Zr2PdSi2 (zirconium palladium silicide) (Immm)
functional: PBEsol
remark: doubtful: the average over energy may be far from the value at the Fermi level itself, and can even change the other way
average DOS within approximately ±0.2 eV of the Fermi level: 0.625 states/eV per atom

intermetallic Pt2Ni3Pb4 (P3m1), -1.5% equibiaxial strain in (0001)
functional: HSE06
average DOS within approximately ±0.2 eV of the Fermi level: 0.370 states/eV per atom
energy difference ΔE with respect to the unstrained lattice: 5.968 meV/atom
mean in-plane normal stress in the tension-positive convention: -3.447 GPa

Pb2CGe (R3m)
functional: AM05
average DOS within approximately ±0.2 eV of the Fermi level: 0.243 states/eV per atom
Fermi velocity averaged over the Fermi surface: 5.575 10⁵ m/s

NbTiMoO6 (niobium titanium molybdenum oxide) (P3m1)
functional: r2SCAN+rVV10
remark: doubtful: a missing or small moment may come from starting with too little spin, or none
average DOS within approximately ±0.2 eV of the Fermi level: 0.424 states/eV per atom
highest spin magnetic moment among all atomic sites: 0.000 μB

AsS2 (P6_3/mmc)
functional: rev-vdW-DF2
average DOS within approximately ±0.2 eV of the Fermi level: 0.573 states/eV per atom
ΔE relative to C2/m: 330.9 meV/atom

SnZrS3Te (P3m1)
functional: r2SCAN-L
average DOS within approximately ±0.2 eV of the Fermi level: 0.263 states/eV per atom

intermetallic MnFe5PtCo (Amm2), under 7.5 GPa
functional: PBEsol+SOC
average DOS within approximately ±0.2 eV of the Fermi level: 0.886 states/eV per atom
highest spin magnetic moment among all atomic sites: 2.647 μB
highest atom-resolved orbital moment mL in absolute value: 0.071 μB

V2CrS4Se2 (P3m1), +0.75% equibiaxial strain in (0001)
functional: r2SCAN+rVV10
average DOS within approximately ±0.2 eV of the Fermi level: 0.337 states/eV per atom
degree of spin polarisation around EF: 19.45 %
highest spin magnetic moment among all atomic sites: 2.364 μB

intermetallic Zr3Nb2Pt (Cmmm)
functional: SG4
average DOS within approximately ±0.2 eV of the Fermi level: 1.199 states/eV per atom

Zr2SiC (P63/mmc)
functional: r2SCAN-L
average DOS within approximately ±0.2 eV of the Fermi level: 0.386 states/eV per atom

intermetallic Fe2Pt (P-3m1), under 20 GPa
functional: HSE06
average DOS within approximately ±0.2 eV of the Fermi level: 0.385 states/eV per atom
degree of spin polarisation around EF: -39.48 %
highest spin magnetic moment among all atomic sites: 3.346 μB

Hf2VSe3Te3 (P3m1)
functional: HSE06
average DOS within approximately ±0.2 eV of the Fermi level: 0.148 states/eV per atom
degree of spin polarisation around EF: 29.44 %
highest spin magnetic moment among all atomic sites: 1.835 μB

Lu (P63/mmc)
functional: PBEsol
average DOS within approximately ±0.2 eV of the Fermi level: 1.640 states/eV per atom
Fermi velocity averaged over the Fermi surface: 3.037 10⁵ m/s

Nb2TiGeC4 (P3m1)
functional: vdW-DF3-opt2
average DOS within approximately ±0.2 eV of the Fermi level: 0.457 states/eV per atom

intermetallic ZrPtAl (P-62m)
functional: MS-B86bl
remark: doubtful: the average over energy may be far from the value at the Fermi level itself, and can even change the other way
average DOS within approximately ±0.2 eV of the Fermi level: 0.641 states/eV per atom

intermetallic VReFe4 (F-43m)
functional: LDA (VWN)
average DOS within approximately ±0.2 eV of the Fermi level: 1.327 states/eV per atom
degree of spin polarisation around EF: 28.33 %
highest spin magnetic moment among all atomic sites: 0.878 μB

CoNi2InSb (cobalt nickel indium antimonide) (P-6m2), -0.75% axial strain in the [1-100] direction
functional: r2SCAN
average DOS within approximately ±0.2 eV of the Fermi level: 0.857 states/eV per atom
energy difference ΔE with respect to the unstrained lattice: 0.366 meV/atom
uniaxial stress (+ tensile, − compressive): -1.045 GPa

intermetallic Au4AgBi (C2/m)
functional: r2SCAN
average DOS within approximately ±0.2 eV of the Fermi level: 0.271 states/eV per atom

Sr2SnIrO6 (C2/m)
functional: BEEF-vdW
average DOS within approximately ±0.2 eV of the Fermi level: 0.469 states/eV per atom
degree of spin polarisation around EF: -69.77 %
highest spin magnetic moment among all atomic sites: 0.584 μB

IrCuC4 (Cmmm)
functional: r2SCAN
average DOS within approximately ±0.2 eV of the Fermi level: 0.458 states/eV per atom

Y2PbC (yttrium lead carbide) (P6_3/mmc)
functional: MS0
average DOS within approximately ±0.2 eV of the Fermi level: 0.351 states/eV per atom

intermetallic Pd8Al (I4/mmm), under 6 GPa
functional: mBEEF
average DOS within approximately ±0.2 eV of the Fermi level: 0.975 states/eV per atom

intermetallic Ag2Cu4Pt (Imm2), under uniaxial strain of +3.6% in the [100] direction, other dimensions fixed
functional: PBEsol
average DOS within approximately ±0.2 eV of the Fermi level: 0.312 states/eV per atom
energy difference ΔE with respect to the unstrained lattice: 10.93 meV/atom
uniaxial stress (+ tensile, − compressive): 7.194 GPa

Sn5Si3 (tin silicide) (P-4m2)
functional: revTPSS
average DOS within approximately ±0.2 eV of the Fermi level: 0.126 states/eV per atom